* Hg$_3$Zn$_4$Se$_7$ in R3: DD-PBE0 calculated VBM–CBM gap 0.90 eV
* AgPS in Pnma, (001) plane strained biaxially by -2.4%: HSE calculated VBM–CBM gap 0.92 eV
* Mg$_2$Si$_2$P$_3$Sb in C2: QSGW calculated VBM–CBM gap 1.82 eV
* AlBiO3 in C2/m, -1% biaxial strain in the (001) plane: r²SCAN calculated VBM–CBM gap 2.89 eV
* Y$_3$RuAu$_2$ in P4/mmm: HSE calculated VBM–CBM gap 0.00 eV
* Hg4BrCl5I2 in Fmm2: GW (G0W0@r2SCAN) calculated VBM–CBM gap 2.48 eV
* Rb$_2$AuF$_5$ in P4/mmm: HSE calculated VBM–CBM gap 2.41 eV
* RbCO3 in R-3c, -1.2% biaxial strain in the (11-20) plane: OFR2 calculated VBM–CBM gap 0.00 eV